First-principles data

## InGa2As3 (space group Cm)
GFN1-xTB (tight binding) results
volume: 24.6 Å³/atom

## GeSi4C5 (space group Cm), +1.5% uniaxial strain along [010]
PBE results
volume: 10.9 Å³/atom

## Y3C2Br (space group P-3m1), under biaxial strain of +1.5% in the (0001) plane
GW (G0W0 from PBE) results
theoretical band gap: 0.42 eV

## pyrite-type PtP2, under biaxial strain of +3% in the (001) plane
PBEsol results
remark: doubtful
hole mass (harmonic mean over directions): 0.228 m_e